Simulation summary

Crystal; Space group; System; Theory; Remark; Result; measured
Ca2H3Br; P-3m1; (10-10) surface, 10.0 Å film; SCAN; doubtful: it includes the strain energy of another functional's geometry; surface energy σ 0.95 J/m2; -
Zr7CN6; C2/m; neutral zirconium vacancy (site 1 of 4), 42-atom cell; r²SCAN; -; electronic density of states near the Fermi level (within about 0.4 eV) 0.260 states/eV per atom; -
AlIn2ScN4; P2/m; sulfur on the nitrogen site (next to 2 Al, 3 In and 1 Sc), 1 in 16; r²SCAN; -; "theoretical largest Eg near the Fermi energy 0.930 eV; theoretical gap between the highest occupied and lowest unoccupied levels 0.000 eV"; -
Al6RuSi2; P31m; -; r²SCAN; -; electronic density of states near the Fermi level (within about 0.4 eV) 0.281 states/eV per atom; -
Rh5Cr(10-10) surface; P-62m; 16.0 Å film; r²SCAN+rVV10; -; electronic density of states near the Fermi level (within about 0.2 eV) 1.315 states/eV per atom; -
orthorhombic copper germanium selenide(010) surface; -; 5.8 Å film; DFT-LDA; -; WF 5.11 eV; -
Ga2SSe2; Imm2; neutral selenium vacancy, 45-atom cell; GW (G0W0 from r²SCAN); -; "theoretical largest Eg near the Fermi energy 2.640 eV; theoretical gap between the highest occupied and lowest unoccupied levels 2.640 eV"; -
Nb2NiS4Se2; C2/m; 2D sheet, 1 layer; rVV10; -; WF 5.49 eV; -
Cu3AsS4; I-42m; gold on the arsenic site, 1 in 4; r²SCAN+SOC; doubtful: it includes the strain energy of another functional's geometry; substitutional energy 0.99 eV; -
Ni14MnAs; P4/mmm; neutral manganese-on-nickel antisite (site 2 of 5), 32-atom cell; GGA-PBEsol; -; "electronic density of states near the Fermi level (within about 0.4 eV) 1.303 states/eV per atom; spin polarisation near the Fermi level -28.47 %; net magnetic moment of the simulation cell (spin only) 21.41 Bohr magnetons; largest atomic spin magnetic moment 3.097 Bohr magnetons"; -
stishovite (SiO2); P42/mnm; Re substituting for Si, 1 in 16; r²SCAN; -; "unit-cell parameter a 4.208 Å; cell length c 2.710 Å; ⟨dNN⟩ (dopant site, 6-fold coordination) 1.946 Å; ΔV_atom/V_atom 2.637 %"; -
V2CaSr2O8; Cm; -; GGA-PBEsol; -; atomic volume 13.5 Å^3/atom; -
Mg2CaAsSb(11-20) surface; P3m1; 13.5 Å film; r²SCAN; -; theoretical band-gap energy 1.56 eV; -
Ga3Al3PAs5; R3; -; PET-OMat-S (machine-learned potential); -; "elastic tensor component C44 34.22 GPa; highest phonon frequency at q = 0 for the cell used in the calculation 381.9 1/cm; ν (Hill average) 0.239; theoretical Vickers hardness (Hv, empirical model) 6.118 GPa; isotropic aggregate VP 5.331 km/s; shear sound speed (polycrystalline) 3.122 km/s"; -
Ba8Sb4OH2; I4/mmm; neutral barium vacancy (next to 4 H), 30-atom cell; LAK; doubtful: the moment doesn't fit the electron count, so bands are partly filled on this k-mesh; "net magnetic moment of the simulation cell (spin only) 1.561 Bohr magnetons; largest atomic spin magnetic moment 0.133 Bohr magnetons"; -
Ru2CoAl3; I4/mmm; Fe substituting for Co, 25% Fe; GGA-PBEsol; doubtful; electronic density of states near the Fermi level (within about 0.4 eV) 0.689 states/eV per atom; -
Zn5AuPd4(110) surface; P4/mmm; 6.1 Å film; GGA-PBEsol; -; surface energy σ 1.45 J/m2; -
CuCoTi6; I4/mmm; -; PET-OMat-S (machine-learned potential); -; compression modulus 119 GPa; -
Ba2AuSn3; Fmmm; Sb substituting for Sn (site 1 of 2), 1 in 12; r²SCAN+SOC; doubtful: it includes the strain energy of another functional's geometry; substitutional energy -0.24 eV; -
AlNaSe2; I-42d; neutral selenium vacancy, 32-atom cell; HSE; -; "theoretical largest Eg near the Fermi energy 3.254 eV; theoretical gap between the highest occupied and lowest unoccupied levels 3.254 eV"; -
Pb2MgSSe2; P3m1; -; RS-DDH; -; "theoretical largest Eg near the Fermi energy 0.703 eV; theoretical gap between the highest occupied and lowest unoccupied levels 0.703 eV"; -
GaWSrO5(110) surface; C2/c; 10.3 Å film; HISS; doubtful; theoretical band-gap energy 0.30 eV; -
Ni2Ba3O6; I4/mmm; -; GGA-PBEsol; -; "elastic tensor component C13 67.32 GPa; elastic tensor component C33 171.9 GPa; elastic tensor component C44 43.76 GPa; largest atomic spin magnetic moment 0.581 Bohr magnetons; ν (Hill average) 0.301; isotropic aggregate VP 5.197 km/s"; -
Hg3CdSe2S2; Cmm2; -; PBEsol+D3(BJ); doubtful: it includes the strain energy of another functional's geometry; mixing enthalpy with respect to P-43m CdHg3Se4 and P-43m CdHg3S4 4.416 meV per atom; -
Al2Ga4Ca3; C2/m; neutral aluminum-on-calcium antisite (12-fold site), 27-atom cell; DFT-LDA; -; electronic density of states near the Fermi level (within about 0.4 eV) 0.412 states/eV per atom; -
CoMn2Ge; F-43m; magnesium on the cobalt site, 1 in 8; PBEsol+DMFT; -; "largest long-lived d-shell local moment in the paramagnetic state 3.378 Bohr magnetons; highest instantaneous on-site magnetic moment of the d electrons 3.566 Bohr magnetons"; -
TaHf3S2Te6; P2/m; -; DFT-LDA; -; electronic density of states near the Fermi level (within about 0.4 eV) 0.417 states/eV per atom; -
ZnPt2LaSi; P4/nmm; neutral lanthanum vacancy, 30-atom cell; r²SCAN; -; "mean outward NN displacement Δr around the defect -0.036 Å; greatest distance moved by any host atom 0.143 Å"; -
AlCuV; P4/nmm; -; OFR2; -; electronic density of states near the Fermi level (within about 0.4 eV) 0.573 states/eV per atom; -
α-PbO2-type manganous fluoride; -; neutral fluorine vacancy, 24-atom cell; DFT-LDA; -; "net magnetic moment of the simulation cell (spin only) 0.969 Bohr magnetons; largest atomic spin magnetic moment 5.175 Bohr magnetons"; -
CoFe; Pm-3m; (110) surface, 4.0 Å film; HSE12s; -; theoretical band-gap energy 0.00 eV; bulk CoFe (phase not stated): band gap 0 eV (metallic, no gap)
AlIn2Sc4N7; Imm2; neutral aluminum-on-indium antisite (site 1 of 2), 28-atom cell, from the pure elements; r²SCAN+D3(BJ)-ATM+SOC; -; E_form -2.70 eV; -